Simulation summary

Formula  Space group  System  Theory  Remark  ΔE_f [eV]
Ni2CuSb  Fm-3m  neutral Ni vacancy, 32-atom cell, from the pure elements  DFT-HSE06  doubtful: it includes the strain energy of another functional's geometry  0.20
triclinic K2B2Se7  P-1, triclinic  neutral B-on-Se antisite defect (site 3 of 4), vs. pure elements, 44 atoms/cell  DFT-HSE06  -  2.70
cubic MgCu6O8  Fm-3m, cubic  neutral O-site vacancy, vs. pure elements, 30 atoms/cell  DFT-HSE06  doubtful: it includes the strain energy of another functional's geometry  1.15
In2Ga2Al3Sb7  P1  neutral Ga-on-In antisite (site 1 of 2), 28-atom cell, from the pure elements  r²SCAN+D3(BJ)-ATM  doubtful: it includes the strain energy of another functional's geometry  0.08
trigonal Zr3S4Se2  P-3m1, trigonal  neutral S-site vacancy (site 1 of 2), vs. pure elements, 36 atoms/cell  r²SCAN+D3(BJ)  -  4.29
rhombohedral Sr3Cr2O8  R-3m, rhombohedral  neutral Sr-site vacancy (10-fold site), vs. pure elements, 26 atoms/cell  DFT-PBEsol  -  4.38
Ti4N3  Cmmm  neutral Ti vacancy (4-fold site), 28-atom cell, N-rich  PET-OMAD-S (machine-learned potential)  -  0.32
IrRh4Al5  P4/mmm  neutral H interstitial, 40-atom cell, from the pure elements  DFT-HSE06  doubtful: it includes the strain energy of another functional's geometry  1.49
monoclinic ordered Sr4.5Ca0.5Si3  C2/m, monoclinic  neutral Sr-site vacancy (site 1 of 3), vs. pure elements, 32 atoms/cell  MACE-MPA-0 (machine-learned potential)  -  1.05
tetragonal Ti3TaCoAl5  P4mm, tetragonal  neutral Al-site vacancy (site 5 of 5), vs. pure elements, 40 atoms/cell  PET-MAD-S 1.6 (machine-learned potential)  -  3.03
monoclinic Al2TaNbO8  Cm, monoclinic  neutral O-site vacancy (site 6 of 8), vs. pure elements, 36 atoms/cell  DFT-HSE06  -  6.42
tetragonal Sr2Pd4CuSi3  P-4m2, tetragonal  neutral Sr-site vacancy, vs. pure elements, 30 atoms/cell  PET-MAD-S 1.6 (machine-learned potential)  -  3.65
orthorhombic Sr5Ag2In  Fmmm, orthorhombic  neutral In-site vacancy, vs. pure elements, 32 atoms/cell  DFT-HSE06  doubtful: it includes the strain energy of another functional's geometry  1.63
monoclinic Li3AlGa2O6  Cm, monoclinic  neutral O-site vacancy (site 2 of 4), vs. pure elements, 36 atoms/cell  MS-PBEl  doubtful: it includes the strain energy of another functional's geometry  2.89
Sr4Zn3Si  Pmm2  neutral H interstitial, 32-atom cell, from the pure elements  DFT-r2SCAN  -  -0.66
InGa2P3  Pmn21  neutral Ga-on-P antisite (next to 1 Ga and 3 In), 24-atom cell, from the pure elements  MACE-MPA-0 (machine-learned potential)  -  1.36
monoclinic TaAu4  C2/m, monoclinic  neutral H interstitial, supercell of 30 atoms, under gold-rich conditions  DFT-r2SCAN  -  0.88
In4Al2N5As  Cm  neutral N vacancy (next to 1 Al), 36-atom cell, from the pure elements  optB88-vdW  doubtful: it includes the strain energy of another functional's geometry  2.28
PdNiGe  P4/nmm  neutral Pd-on-Ni antisite, 24-atom cell, from the pure elements  PET-OMat-S (machine-learned potential)  -  0.13
Ag2HgGeTe4  I-4  neutral Ag vacancy (site 2 of 2), 32-atom cell, from the pure elements  DFT (LDA)  -  0.39
orthorhombic BaLaAuTe3  Cmcm, orthorhombic  neutral Te-on-Au antisite defect, vs. pure elements, 36 atoms/cell  r²SCAN+D3(BJ)  -  1.57
hexagonal ZrRh3Ge2  P6_3/mmc, hexagonal  neutral Rh-site vacancy (11-fold site), vs. pure elements, 36 atoms/cell  DFT-PBEsol  -  2.25
Rb2ThCl2I4  C2/m  neutral Cl vacancy, 36-atom cell, from the pure elements  DFT-HSE06  doubtful: it includes the strain energy of another functional's geometry  4.37
TaNb7N5  Amm2  neutral N vacancy (next to 6 Nb), 26-atom cell, from the pure elements  DFT-PBEsol  -  2.82